DFT results

With HISS, we obtain for a Ge_2Si≡Ge• centre near the interface of SiO2 on relaxed Si0.25Ge0.75(001) (0.5 Å into the Si0.25Ge0.75 from interface 2) (remark: one site in one model; shallow levels aren't counted) a stable charge with the Fermi level at the VBM of Si0.25Ge0.75 of 0.00 e and a stable charge with the Fermi level at the CBM of Si0.25Ge0.75 of -1 e.